When CoCuNi₂ [P2/m, No. 10] is calculated with EAM (force field), the average volume per atom is 11.2 Å^3/atom. When AlAs₄Ga₃ [Pm, No. 6] is calculated with PET-OMat-S+D3(BJ) (machine-learned potential), the average volume per atom is 22.9 Å^3/atom. When Al2Rh [P4/mmm] is calculated with r²SCAN, the average volume per atom is 16.8 Å^3/atom. We ran PET-MAD-S 1.6 (machine-learned potential) on AsIn₃P₂ [C222, No. 21] and found that its bulk elastic modulus is 61 GPa.